| compound | symmetry | system | theory | remark | result |
|---|---|---|---|---|---|
| orthorhombic HgCd₃Se₂Te₂ | Amm2 | - | PET-OMat-S (machine-learned potential) | - | formation energy from the elements -0.4 eV per atom |
| trigonal In₃Pd₂Ni | P3m1 | - | r2SCAN | - | formation energy from the elements -0.1 eV per atom |
| MgLa4Ag2Zn | R-3m | +0.5% uniaxial strain along [0001] | LDA+SOC | - | computed band gap 0.0 eV |
| rhombohedral Sn₂NiPd₃Sb₆ | R-3 | ε_biax = +0.5% in the (10-10) plane | PET-MAD-S 1.6 (machine-learned potential) | - | ΔE vs. the undeformed cell 0.398 meV per atom; average of the two in-plane principal stresses (tension taken as positive) 0.551 GPa |
| rhombohedral CH₆BF₄N₃ | R3m | - | GLLB-SC | - | average electron effective mass 2.89 m0 |
| monoclinic Fe₃CrV₈ | C2/m | lattice parameters set to V₈CrW₃ values | PBEsol | - | computed band gap 0.0 eV |
| VTiTaO6 | P42nm | - | HSE06 | - | largest single-site spin moment (m_max) 1.829 Bohr magnetons |
| monoclinic Rb₂Te₅ | C2/m | - | r2SCAN | - | computed direct gap Eg,dir 0.817 eV |
| cubic GaBa₃O | Pm-3m | - | PBEsol | - | formation energy from the elements -1.2 eV per atom |
| Mo | Im-3m | - | r²SCAN-L | - | near-Fermi-level density of states (DOS, window half-width ≈ 0.2 eV) 0.627 states/eV per atom; Fermi-surface average of vF 7.764 10⁵ m/s |
| Pb3Zn3SeTe5 | Cm | on the lattice of Pb3Cd3SeTe5 | PBEsol | - | nearest-neighbor distance averaged over all atoms 2.699 Å; mean first-shell distance ⟨R⟩ for the Zn site 2.831 Å |
| hexagonal InTi₄As₃ | P6₃/mmc | ε_biax = +2% in the (11-20) plane | r2SCAN | - | average volume per atom 19 Å^3/atom |
| trigonal Sn₂BO₃Br | P321 | - | PBEsol | - | ε(0) 16 |
| monoclinic Pt₆Eu₂Si | C2/m | - | PBEsol | - | average volume per atom 18 Å^3/atom |
| rhombohedral Cd₃Mg₂Se₃Te₂ | R3m | ε_biax = -4.5% in the (10-10) plane, all other strains zero | PBEsol | - | ΔE vs. the undeformed cell 42.82 meV per atom; average of the two in-plane principal stresses (tension taken as positive) -5.372 GPa |
| hexagonal WC | P6₃/mmc | - | BLYP | - | near-Fermi-level density of states (DOS, window half-width ≈ 0.2 eV) 0.319 states/eV per atom; total energy with respect to the WC structure type 199.8 meV per atom |
| tetragonal WMnB | P4/mbm | lattice parameters set to MoWB values | r2SCAN | doubtful | bulk elastic modulus 86 GPa |
| tetragonal CsO₂ | I4/mmm | ε_biax = +1.2% in the (001) plane | r2SCAN | - | Fermi-surface average of vF 0.914 10⁵ m/s; ΔE vs. the undeformed cell 0.649 meV per atom; average of the two in-plane principal stresses (tension taken as positive) 0.627 GPa |
| CdSc2SnO6 | R3 | - | r2SCAN | without LO-TO splitting | ω_max(Γ) 648 1/cm |
| W2Mo2CrC5 | Pm | Amm2 order with 0% unlike pairs | PET-OMat-S (machine-learned potential) | - | energy relative to the Amm2 ordering with 25% unlike pairs 2.504 meV per atom |
| A-La₂O₃ | - | applied [1-100]–[0001] shear of +4.5% | TASK | doubtful | average electron effective mass 1.53 m0 |
| orthorhombic ZnCs₂Si | Cmcm | ε_biax = -2% in the (001) plane | LDA | - | harmonic mean of the directional hole effective masses 0.573 m0 |
| Sr2SbI | R-3m | - | TASK | - | average electron effective mass 0.42 m0 |
| trigonal ordered Cd₀.₅Zn₀.₅Se | P3m1 | ε_biax = -3.6% in the (0001) plane, all other strains zero | PBEsol | without LO-TO splitting | ω_max(Γ) 234 1/cm |